DFT results

formula; theory; interfacial distance [Å]
SrO-ended SrTiO3(001) (cubic perovskite type)–Pb(111) interface; r2SCAN+rVV10; 3.02
Pd(001) on PbWO4(101) (scheelite structure); r2SCAN+rVV10; 2.07
LiNbO3(11−20) (lithium niobate type)–Pt(001) interface; r2SCAN+rVV10; 1.82
ZrO2(110) (polar orthorhombic hafnia structure)–Pt(001) interface; r2SCAN+rVV10; 2.08
Pb-ended PbTiO3(100) (tetragonal perovskite type)–Ni(111) interface; r2SCAN+rVV10; 2.23
In2O3(110) (bixbyite structure)–Cr(110) interface; r2SCAN+rVV10; 1.11
B2O3(01−11) (trigonal boria type)–Cr(110) interface; r2SCAN+rVV10; 1.71
V2O5(001) (shcherbinaite type)–Ag(001) interface; r2SCAN+rVV10; 1.72
CaF2(110) (fluorite type)–Al(001) interface; r2SCAN+rVV10; 2.34
Y2O3(110) (bixbyite type)–Fe(110) interface; r2SCAN+rVV10; 2.05
SnO(001) (litharge type)–Cu(001) interface; r2SCAN+rVV10; 2.18
Li2CO3(001) (zabuyelite type)–Rh(111) interface; r2SCAN+rVV10; 2.47
ThO2(111) (fluorite type)–Sn(100) interface; r2SCAN+rVV10; 2.62
W(110) on Al2O3(0001) (corundum structure); r2SCAN+rVV10; 2.25
Mg-ended KMgF3(001) (cubic perovskite type)–Pd(111) interface; r2SCAN+rVV10; 2.62
MgF2(100) (rutile type)–W(110) interface; r2SCAN+rVV10; 2.20
CaO(110) (rock salt type)–Ir(111) interface; r2SCAN+rVV10; 2.34
Sr-ended SrZrO3(101) (orthorhombic perovskite type)–In(101) interface; r2SCAN+rVV10; 2.76
Rh(001) on HfO2(001) (baddeleyite structure); r2SCAN+rVV10; 1.60
Co(0001) on ZrO2(−111) (baddeleyite structure); r2SCAN+rVV10; 1.45
Ni(111) on LaScO3(100) (orthorhombic perovskite structure); r2SCAN+rVV10; 1.68
Ta2O5(110) (B-type pentoxide type)–Ir(111) interface; r2SCAN+rVV10; 2.13
TiO2-ended SrTiO3(001) (cubic perovskite type)–Ag(111) interface; r2SCAN+rVV10; 2.49
ZrC(110) (rock salt type)–AgMg(110) interface; r2SCAN+rVV10; 2.13
TiN(001) on LiTaO3(11−20) (lithium niobate structure); r2SCAN+rVV10; 1.91
ZrO2(101) (tetragonal zirconia structure)–Rh(111) interface; r2SCAN+rVV10; 2.00
Cu(111) on TiO2(001) (anatase structure); r2SCAN+rVV10; 1.49
La2SiO5(100) (X1 oxyorthosilicate type)–TiN(001) interface; r2SCAN+rVV10; 2.15
Mg(0001) on MgO(001) (rock salt structure); r2SCAN+rVV10; 2.91
ZrO2(001) (tetragonal zirconia structure)–Pb(111) interface; r2SCAN+rVV10; 2.92
Ca-ended CaZrO3(010) (orthorhombic perovskite type)–Bi(0001) interface; r2SCAN+rVV10; 2.55
LaAlO3(10−14) (rhombohedral perovskite type)–CuZn(110) interface; r2SCAN+rVV10; 2.27